DFT results

Crystal & Symmetry & Case & Theory & Result \\
\hline
BaInBi2 & P4/mmm & - & r2SCAN+rVV10 & G 21.0 GPa; E-modulus 53.5 GPa; Poisson coefficient 0.27; density 8.54 g/cm³; modulus of hydrostatic compression 39.5 GPa; universal anisotropic index 0.23 \\
Mg$_9$Pd$_3$Sr & C2/m, no. 12 & - & DFT (r2SCAN) & width of the hyperbolic region 0.00 eV; average imaginary part of the interband relative permittivity (800–2500 nm) 47 \\
CaLa2C & P-3m1 & - & DFT (r2SCAN) & Bader partial charge averaged over La sites 1.10 e; Bader partial charge averaged over C sites -2.05 e \\
Na$_3$Se$_4$U & Cmmm, no. 65 & - & r2SCAN+rVV10 shifted to the HSE06 gap & calculated E$_{onset}$ − E$_g$ 0.15 eV; threshold energy for direct absorption of 10 per micrometer 2.48 eV; direct absorption coefficient at 589 nm 2.2 per μm; ideal PCE at 0.5 μm absorber thickness (direct transitions only) 21.8 % \\
Sc4Ru5In & P4/mmm & 99Ru Mössbauer spectrum & DFT (r2SCAN) & ⟨δ⟩ relative to Ru metal -0.26 mm/s \\
AsF$_3$ (arsenic trifluoride) & Pna2$_1$, no. 33 & - & r2SCAN+rVV10 & energy above hull (E$_{hull}$) 0.0 meV/atom; cohesive energy per atom 3.73 eV/atom; density 3.65 g/cm³ \\
DyNiP & P6$_3$/mmc, no. 194 & - & DFT (r2SCAN) & wavelength of the reflectance dip 410 nm; reflectivity at the dip wavelength 27 % \\
Fe$_3$MgMn$_3$P$_4$ & P-6m2, no. 187 & - & DFT (r2SCAN) & colour parameter L* 77; CIELAB a* -4; colour coordinate b* 3; colour coordinate C* (CIELAB) 5 \\